Within DFT-PBE, a freestanding sheet of Fe₂PbGeI₂ (on the lattice of Al2PbGeI2) is found to have an average nearest-neighbor distance of 2.693 Å, a vertical distance between the top and bottom atoms of 7.380 Å and an avg. NN distance at the Fe site (6 neighbors) of 2.756 Å. TaRu3 (Pm-3m) (+1% uniaxial strain along [110]) was studied in DFT (r2SCAN) (remark: doubtful: the k-mesh, or the interpolation on it, may be too coarse), where its average nearest-neighbor distance equals 2.740 Å, its shortest center-to-vertex distance in the Ru coordination polyhedron equals 2.740 Å and its average transverse strain equals -0.295 %.